{"compound": "α-aluminium oxide", "system": "H interstitial adjacent to Si substituting for Al, total spin moment of 0 μB in the +2 charge state and 1 μB in the +1 charge state", "method": "DD-r2SCAN", "remark": "it has rearranged away from the named sites; one charge is never the lowest (negative U); the pair isn't bound at some charges", "mass-weighted structural difference ΔQ = (Σ m_i ΔR_i²)^½ between charge states +2 and +1 [amu^½ Å]": 2.18, "largest atom displacement on changing charge state, +2/+1 [Å]": 1.02}
{"compound": "O interstitial near the Al₂O₃/GaN(0001) interface", "system": "3.2 Å into the GaN from interface 1, the Ga face, (0001), of GaN against Al2O3, bonded to 4 Ga at charge +2, bonded to 2 Ga + 1 N at charge 0", "method": "HSE06", "remark": "one site in one model; includes a wider rearrangement of the stack; the defect moves or rebonds away from this site; this method missed its lab check; includes rebonding", "mass-weighted atomic displacement on charge capture or emission, ΔQ (+2/0) [amu^½ Å]": 13.0}
{"compound": "O vacancy near the interface of HfO2/SiO2 on Si(001) (model 2)", "system": "a-HfO₂ region, 1.1 Å from interface 3 (second interface of SiO₂ with HfO₂), 2-fold Hf, 1-fold Si coordinated", "method": "HSE06", "remark": "one site in one model; one charge is only metastable; includes a wider rearrangement of the stack; not converged with the cell's size; a lower structure may be missing; this method missed its lab check; includes rebonding", "mass-weighted atomic displacement on charge capture or emission, ΔQ (+2/+1) [amu^½ Å]": 18.5}
{"compound": "c-boron monoarsenide", "system": "antisite As on the B sublattice, total spin moment of 1 μB in the +1 charge state and 0 μB in the 0 charge state", "method": "HISS", "mass-weighted structural difference ΔQ = (Σ m_i ΔR_i²)^½ between charge states +1 and 0 [amu^½ Å]": 0.70, "largest atom displacement on changing charge state, +1/0 [Å]": 0.04}
{"compound": "monoclinic hafnium dioxide", "space_group": "P2₁/c", "system": "N interstitial adjacent to Ti substituting for Hf, net spin moment: 0 μB for charge +3, 1 μB for charge +2, metastable defect configuration for charge +3", "method": "DD-r2SCAN", "mass-weighted structural difference ΔQ = (Σ m_i ΔR_i²)^½ between charge states +3 and +2 [amu^½ Å]": 2.54, "largest atom displacement on changing charge state, +3/+2 [Å]": 0.14}
{"compound": "hexagonal La2O3", "space_group": "P-3m1", "system": "Co on La's site, net spin 2 μB at charge -2 and 1 μB at charge -3", "method": "HISS", "remark": "it has rearranged away from the named sites", "mass-weighted structural difference ΔQ = (Σ m_i ΔR_i²)^½ between charge states -2 and -3 [amu^½ Å]": 3.34, "largest atom displacement on changing charge state, -2/-3 [Å]": 0.26}
{"compound": "wurtzite aluminium nitride", "system": "Al vacancy adjacent to Mg substituting for Al, total spin moment of 2 μB in the 0 charge state and 3 μB in the -1 charge state", "method": "DD-r2SCAN", "remark": "the spin is unsure; may be a broken-symmetry spin state", "mass-weighted structural difference ΔQ = (Σ m_i ΔR_i²)^½ between charge states 0 and -1 [amu^½ Å]": 1.20, "largest atom displacement on changing charge state, 0/-1 [Å]": 0.15}
{"compound": "diamond cubic elemental silicon", "space_group": "Fd-3m", "system": "N interstitial adjacent to Sn at a substitutional site, total spin moment of 0 μB in the +1 charge state and 1 μB in the 0 charge state", "method": "r2SCAN", "mass-weighted structural difference ΔQ = (Σ m_i ΔR_i²)^½ between charge states +1 and 0 [amu^½ Å]": 1.41, "largest atom displacement on changing charge state, +1/0 [Å]": 0.07}
{"compound": "cubic carbon (C)", "space_group": "Fd-3m", "system": "Mn at a substitutional site, total spin moment of 1 μB in the 0 charge state and 0 μB in the -1 charge state", "method": "DD-r2SCAN", "mass-weighted structural difference ΔQ = (Σ m_i ΔR_i²)^½ between charge states 0 and -1 [amu^½ Å]": 0.17, "largest atom displacement on changing charge state, 0/-1 [Å]": 0.01}
{"compound": "beta-trisilicon tetranitride", "system": "O interstitial adjacent to O substituting for N, on N bonded to 3 Si at 1.73 Å on average, magnetization 1 μB per cell at charge 0 and 0 μB per cell at charge -1", "method": "HSE06", "mass-weighted structural difference ΔQ = (Σ m_i ΔR_i²)^½ between charge states 0 and -1 [amu^½ Å]": 3.11, "largest atom displacement on changing charge state, 0/-1 [Å]": 0.38}
{"compound": "near-interfacial O_i defect in an a-HfO₂/a-InGaZnO₄ stack", "system": "a-InGaZnO₄, 1.1 Å from interface 1, neighbours 1 Hf + 1 O + 1 Zn at q = +2, 2 In + 1 Zn at q = -2", "method": "HSE06", "remark": "one site in one model; a metastable level; includes a wider rearrangement of the stack; the defect moves or rebonds away from this site; not converged with the cell's size; this method missed its lab check; includes rebonding", "mass-weighted atomic displacement on charge capture or emission, ΔQ (+2/+1) [amu^½ Å]": 20.5}
{"compound": "low quartz (silicon(IV) oxide)", "system": "Si vacancy adjacent to Zr substituting for Si, total spin moment of 0 μB in the 0 charge state and 1 μB in the -1 charge state", "method": "DD-r2SCAN", "mass-weighted structural difference ΔQ = (Σ m_i ΔR_i²)^½ between charge states 0 and -1 [amu^½ Å]": 9.35, "largest atom displacement on changing charge state, 0/-1 [Å]": 1.33}
{"compound": "aluminum vacancy near the Al₂O₃/Al₀.₂₅Ga₀.₇₅N(0001) interface", "system": "0.8-Å depth in Al₀.₂₅Ga₀.₇₅N relative to interface 1, (0001) (Ga-polar) Al₀.₂₅Ga₀.₇₅N face adjoining Al₂O₃, bonded to 3 N plus 1 O atoms", "method": "HSE06", "remark": "one site in one model; includes a wider rearrangement of the stack; not converged with the cell's size; this method missed its lab check; includes rebonding", "mass-weighted atomic displacement on charge capture or emission, ΔQ (+1/-1) [amu^½ Å]": 18.6}
{"compound": "zinc-blende SiGe", "space_group": "F-43m", "system": "germanium divacancy, ordered alloy, total magnetic moment 1 μB for q = -1 and 0 μB for q = -2", "method": "HISS", "remark": "the same atoms are lower as another defect", "mass-weighted structural difference ΔQ = (Σ m_i ΔR_i²)^½ between charge states -1 and -2 [amu^½ Å]": 3.34, "largest atom displacement on changing charge state, -1/-2 [Å]": 0.35}
{"compound": "hafnium zirconate (HfZrO₄)", "space_group": "Pc", "system": "H interstitial adjacent to Y substituting for Zr, net spin moment: 1 μB for charge +1, 0 μB for charge 0, metastable defect configuration for charge 0", "method": "DD-r2SCAN", "remark": "the same atoms are lower as another defect", "mass-weighted structural difference ΔQ = (Σ m_i ΔR_i²)^½ between charge states +1 and 0 [amu^½ Å]": 3.22, "largest atom displacement on changing charge state, +1/0 [Å]": 0.15}
{"compound": "monoclinic indium gallium zinc oxide (InGaZnO₄)", "space_group": "P2/m", "system": "N substituting for O adjacent to Mg substituting for Zn, ordered cation arrangement, at the O site with 2 Ga and 2 Zn nearest neighbours, mean distance 1.99 Å, net magnetization 1 μB in charge state +2 and 0 μB in charge state +1, metastable structure in charge state +1", "method": "HSE06", "remark": "one charge is never the lowest (negative U); the pair isn't bound at some charges", "mass-weighted structural difference ΔQ = (Σ m_i ΔR_i²)^½ between charge states +2 and +1 [amu^½ Å]": 2.70, "largest atom displacement on changing charge state, +2/+1 [Å]": 0.17}
{"compound": "wurtzite ZnO", "space_group": "P63mc", "system": "P on O's site, net spin 0 μB at charge +1 and 1 μB at charge 0", "method": "HSE06", "remark": "one charge is never the lowest (negative U)", "mass-weighted structural difference ΔQ = (Σ m_i ΔR_i²)^½ between charge states +1 and 0 [amu^½ Å]": 8.64, "largest atom displacement on changing charge state, +1/0 [Å]": 0.95}
{"compound": "wurtzite gallium mononitride", "system": "N vacancy adjacent to Fe substituting for Ga, net spin moment: 5 μB for charge +3, 4 μB for charge +2, metastable defect configuration for charge +2", "method": "HISS", "mass-weighted structural difference ΔQ = (Σ m_i ΔR_i²)^½ between charge states +3 and +2 [amu^½ Å]": 4.03, "largest atom displacement on changing charge state, +3/+2 [Å]": 0.48}
{"compound": "4H-carborundum", "system": "O substituting for C adjacent to N substituting for C, hexagonal–hexagonal C site pair, spin magnetic moment 1 μB at charge +2 and 0 μB at charge +1, in a higher-lying local minimum at charge +1", "method": "r2SCAN", "remark": "the pair isn't bound at some charges", "mass-weighted structural difference ΔQ = (Σ m_i ΔR_i²)^½ between charge states +2 and +1 [amu^½ Å]": 2.45, "largest atom displacement on changing charge state, +2/+1 [Å]": 0.26}
{"compound": "nitrogen vacancy near the Al₂SiO₅/GaN(0001) interface", "system": "in GaN, 6.2 Å from interface 2 (GaN (000-1), N face, against Al₂SiO₅), 4 Ga neighbours", "method": "HSE06", "remark": "one site in one model; this method missed its lab check; includes rebonding", "mass-weighted atomic displacement on charge capture or emission, ΔQ (+3/+1) [amu^½ Å]": 8.3}
{"compound": "monoclinic zirconium oxide", "space_group": "P2₁/c", "system": "Pt substituting for Zr, total spin moment of 2 μB in the +2 charge state and 1 μB in the +1 charge state", "method": "HISS", "remark": "the same atoms are lower as another defect", "mass-weighted structural difference ΔQ = (Σ m_i ΔR_i²)^½ between charge states +2 and +1 [amu^½ Å]": 1.73, "largest atom displacement on changing charge state, +2/+1 [Å]": 0.15}
{"compound": "O dangling bond with a single Si back-bond near the SiO₂/Si(111) interface", "system": "a-SiO₂ side of interface 1, d = 4.2 Å", "method": "HSE06", "remark": "one site in one model; the defect moves or rebonds away from this site; its rebonding leaves an atom further out short of a bond; this method missed its lab check", "mass-weighted atomic displacement on charge capture or emission, ΔQ (+1/0) [amu^½ Å]": 2.1}
{"compound": "rutile titanium(IV) oxide", "space_group": "P4₂/mnm", "system": "Au substituting for Ti, total spin moment of 0 μB in the -1 charge state and 1 μB in the -2 charge state", "method": "HISS", "remark": "depends on the cell's size; a lower state was found", "mass-weighted structural difference ΔQ = (Σ m_i ΔR_i²)^½ between charge states -1 and -2 [amu^½ Å]": 1.68, "largest atom displacement on changing charge state, -1/-2 [Å]": 0.16}
{"compound": "B1 magnesium monoxide", "system": "Sn substituting for Mg, total spin moment of 0 μB in the +2 charge state and 1 μB in the +1 charge state", "method": "HSE06", "remark": "one charge is never the lowest (negative U)", "mass-weighted structural difference ΔQ = (Σ m_i ΔR_i²)^½ between charge states +2 and +1 [amu^½ Å]": 1.32, "largest atom displacement on changing charge state, +2/+1 [Å]": 0.13}